DFT results

baddeleyite-type hafnium(IV) oxide, Sc–N complex (Sc_Hf–N_O), charge +1, spin 1/2, on the O site with 3 Hf at a mean 2.08 Å, about C1 symmetry, nucleus: Sc with 6 O at 2.05 to 2.26 Å and 1 N at 2.13 Å, part of the defect, 2.13 Å from the atom with the most spin
functional: HSE06
remark: not checked against measurements
e²qQ/h of ⁴⁵Sc: 21.7 MHz
EFG asymmetry parameter η: 0.53

HfZrO4 (Pc), N on O's site next to Sc on Hf's site, polar orthorhombic phase, Hf and Zr in alternate (001) planes, charge +3, spin 1/2, on the O site with 2 Hf and 1 Zr at a mean 2.11 Å, about C1 symmetry, nucleus: Sc with 6 O at 1.96 to 2.25 Å and 1 N at 2.29 Å, part of the defect, 2.29 Å from the atom with the most spin
functional: HSE06
remark: not checked against measurements
e²qQ/h of ⁴⁵Sc: -31.7 MHz
EFG asymmetry parameter η: 0.49

wurtzite AlN (P63mc), Sc on Al's site next to a vacancy of N, charge 0, spin 1/2, about Cs symmetry, nucleus: Sc with 4 N at 2.08 to 2.88 Å, part of the defect and with the most spin
functional: DD-PBE0 on HSE06 geometries
remark: not checked against measurements
e²qQ/h of ⁴⁵Sc: 26.8 MHz